| Formula | Symmetry | Case | Functional | Remark | Result |
|---|---|---|---|---|---|
| amorphous 1:1:4 indium-gallium-zinc oxide | - | O atom (bonded to 1 In and 2 Zn; 2.94 Å from the defect) at an O vacancy holding one H (charge -1; as H on metal; the missing O was bonded to 1 Ga and 2 Zn; nearest metals Ga at 1.6 Å, Zn at 1.7 Å, Zn at 2.3 Å, Zn at 3.1 Å and Zn at 3.2 Å) | HSE06 on r2SCAN geometries | such values missed their lab check; a learned potential made the glass; metals trap two of the electrons, and in HSE06 such forms are almost never as stable as charge +1 | ¹⁷O quadrupolar coupling constant C_Q 4.81 MHz |
| Br adsorbed on clean Si(111)-2×2 (adatom and rest-atom structure), 5.2 atoms/nm² | - | removal of one surface atom as SiBr(g), 1.53 nm² cell | r2SCAN+rVV10 | not checked against measurements; a rebuilt layer, which a real surface needn't reach; an upper bound | energy of removal at the most favourable site found, using surface ligands where any are needed 3.47 eV |
| clean (001) face of HfO2 in the monoclinic phase | - | surface Hf atom (bonded to 5 O, and to S of the adsorbate; 0.8 Å below the adsorbate-free surface's top heavy atom) beside intact adsorbed H2S, coverage 0.95 per nm² | PBEsol ΔSCF on r2SCAN+rVV10 geometries | its lab check passed, but had no case like this; the surface is metastable, as it has a lower form; its calibration, in a metal, may not carry over; at best metastable, as a reacted form is lower; less sure for a transition metal in a compound | binding energy Eb of the hafnium 4f7/2 level with respect to the vacuum level of the surface without adsorbates (calibrated to one measured line) 21.76 eV |
| cubic aluminum antimonide | F-43m, #216 | cleavage on the (111) plane, cut between atomic planes 2.67 Å apart, with Al outermost on one side and Sb on the other | r2SCAN | not checked against measurements | peak tensile stress in unrelaxed cleavage 13.1 GPa; separation δ at maximum traction 0.66 Å |
| MoO2Cl2(ads) on Si-terminated t-MoSi2(112) (Cl precoverage = 4.8 nm⁻²) | - | 1.24 nm² cell | optB88-vdW//rev-vdW-DF2 | the same calculation in rev-vdW-DF2 missed its lab check on clean surfaces; the surface itself rearranges; the layer rearranges into a higher form than its reference, and a lower one may exist; an adsorbed state may be short-lived | weakening of adsorption relative to the clean surface (positive if weaker) 0.82 eV |
| reaction Al(dmap)I2* → Al(dmap)I* + I* on Al/Cu-terminated η2-CuAl(001) (axes b < c < a) | - | dmap: 1-dimethylamino-2-propoxide | harmonic transition-state theory on optB88-vdW//rev-vdW-DF2 | the same calculation in rev-vdW-DF2 missed its lab check on barriers | base-10 logarithm of the forward reaction rate constant in s⁻¹ at 200 °C 10.5; base-10 logarithm of the forward reaction rate constant in s⁻¹ at 300 °C 10.9; base-10 logarithm of the forward reaction rate constant in s⁻¹ at 400 °C 11.2; log10 of the reverse rate coefficient in s⁻¹ per surface site at 300 °C, for unit coverages of the reacting species 7.8; base-10 logarithm of the reactive sticking coefficient at 300 °C 0.0 |
| AlSb (F-43m) with Zn on 1.56% of the Al sites (2.7×10²⁰ cm⁻³) | - | periodic array of neutral dopants, at the undoped r2SCAN+rVV10 lattice, no spin-orbit coupling | r2SCAN | the same calculation in HSE06 missed its lab check | rigid-band m*_opt of the dopant-free host at matched hole concentration 0.400 m_e; unscreened plasma frequency ħω_p (rigid-band model of the undoped host, same hole density) 0.960 eV |
| cubic copper | Fm-3m, #225 | open step along [11-2] on the (111) surface, unreconstructed, one layer high | RPBE on rescaled PBEsol geometries | not checked against measurements; not resolved from the numerical error | step-step interaction coefficient A (energy per unit length A/w², terrace width w) 93 meV Å |
| (101)-oriented alpha-cristobalite SiO2 with 4.9 Q3 Si-OH surface sites per nm² | - | band of the O-H stretch of OH bonded to Ru and Si (one mode per cell) at the reacting site before the step O-Ru(C5H5)* + H2O + H2O → O-Ru(OH)* + CpH + H2O (earlier: RuCp2 binds at O-H and loses Cp as CpH), 1.6 nm² cell | r2SCAN+rVV10 | not checked against measurements | IIR per cell (E ⊥ surface) 7.9 km/mol |
| anatase titanium dioxide | - | nickel at the titanium position, net spin 2 μB at charge +2 and 1 μB at charge +1 | r2SCAN | the same atoms are lower as another defect; one charge would lose its carrier to a band; such values missed their lab check | energy of the effective phonon mode at charge +2, 1D configuration coordinate for the +2/+1 transition 32 meV; Franck–Condon relaxation energy in charge state +1 after a vertical transition from charge state +2 0.86 eV; Huang–Rhys factor on the q = +1 potential energy surface, starting from the q = +2 structure 17; energy of the effective phonon mode at charge +1, 1D configuration coordinate for the +2/+1 transition 43 meV; emission FWHM at 0 K for electron capture in charge state +2 0.43 eV |
| Si30B8O72 model of borosilicate glass with four B for every 15 Si | - | one HF molecule, at one cell's lowest site, centred 2.64 Å from the nearest atom of the undisturbed glass, closest contact H to O 1.69 Å, at rest | r2SCAN+rVV10 | the glass is a bond-switching model | highest harmonic vibrational wavenumber of the guest in the rigid glass 3550 cm-1; rigid-host harmonic frequency ω of guest mode 2 (in descending order of frequency) 760 cm-1; ω_harm of the guest (3rd highest mode, fixed host) 640 cm-1; 4th highest harmonic eigenfrequency of the guest with the glass immobilised 190 cm-1; 5th highest harmonic eigenfrequency of the guest with the glass immobilised 90 cm-1; 6th highest harmonic eigenfrequency of the guest with the glass immobilised 70 cm-1 |
| bare α-Al2O3(0001) | - | reaction SiH4 → SiH3* + H* (dissociative adsorption), 1.37 nm² cell | transition-state theory on RPBE//r2SCAN+rVV10 | r2SCAN+rVV10 missed its lab check on barriers; other bonds change too | base-10 logarithm of the forward reaction rate (s⁻¹ per vacant site) for the gaseous reactant at 1 Torr and 100 °C -4.9; base-10 logarithm of the forward reaction rate (s⁻¹ per vacant site) for the gaseous reactant at 1 Torr and 200 °C -3.4; base-10 logarithm of the forward reaction rate (s⁻¹ per vacant site) for the gaseous reactant at 1 Torr and 300 °C -2.5; base-10 logarithm of the forward reaction rate (s⁻¹ per vacant site) for the gaseous reactant at 1 Torr and 400 °C -1.8 |
| the aqueous cleavage of the Ti-O bond of TiF3-OSi(OH)3 (a cluster model of a silicate of Ti) by F⁻ | - | 3 further explicit waters, etchant at 1 mol/L, an alternative to the lowest path found, a path on which the metal first binds the new group | PBE0-D3(BJ)/SMD//B3LYP-D4 | this method missed its lab check; the vibrations don't confirm a saddle; the metal has fewer neighbors than in many solids, so may react far more easily than its film; the metal may hold too few waters; ωB97M-V's barriers on metals are below measured ones; forms with a further bridge, which can be much lower, were left out | Gibbs free energy of activation ΔG‡ at 25 °C for the greatest climb from the reactants or any previously reached minimum 44.8 kJ/mol |
| HfSiO4 | I41/amd | interstitial Co | HSE06 | - | nearest-neighbour Co–O distance, charge state -3 1.91 Å |
| tetragonal (P42/nmc) ZrO2 with Sc on 12.5% of the cation sites and compensating vacancies on 3.12% of the O sites | - | clamped to the polar phase's (001) plane at -2% biaxial strain, in its own lowest orientation, one quasi-random Zr28Sc4O62 cell | r2SCAN+rVV10 | - | density ρ 5.879 g/cm^3; effective IR-active phonon frequency 247 cm-1 |
| reaction SiH3N(CH3)2* → N(CH3)2* + SiH3* on Si-terminated MnP-type RhSi(011) (axes b < a < c) precovered with 10.1 F per nm² | - | 1.58 nm² cell | harmonic transition-state theory on RPBE//rev-vdW-DF2 | the surface itself rearranges; the layer rearranges into a lower form than its reference; it may split as it lands; the layer has a lower arrangement that the search missed; the barrier may be far too high, as the path may not begin at the reactant's lowest pose; counts from the reactant's rearranged layer; the top may be too high, as its layer is in a higher form than the reactant's; may include a further rebuilding of the surface; only an estimate, as no saddle converged; may be too fast, as any rise to the separated fragments isn't counted; further bonds break past the saddle | base-10 logarithm of the forward reaction rate constant in s⁻¹ at 200 °C 5.1; base-10 logarithm of the forward reaction rate constant in s⁻¹ at 300 °C 6.2; base-10 logarithm of the forward reaction rate constant in s⁻¹ at 400 °C 7.0 |